Simulation summary

Calculations on CsZnBiF6 in P312 with r²SCAN+D4 yield a lowest zone-center optical phonon frequency (negative if imaginary) of -60.84 cm⁻¹, an ε∞ (isotropic average) of 2.222, a n∞ (orientational average) of 1.491 and an optical birefringence (extraordinary minus ordinary) of -0.081.
Calculations on MgYZn2Al in I-4m2 (on the lattice of MgYZn2In) with PET-OMat-S (machine-learned potential) yield a lowest zone-center optical phonon frequency (negative if imaginary) of 78.58 cm⁻¹.
Calculations on AlAgTa in Imma, no. 74 with PBEsol yield a lowest zone-center optical phonon frequency (negative if imaginary) of 42.61 cm⁻¹.
With LDA, we obtain for Hg3SSe2 in I-4m2, no. 119 (at the lattice parameters of Cd3SSe2) a lowest zone-center optical phonon frequency (negative if imaginary) of 16.58 cm⁻¹.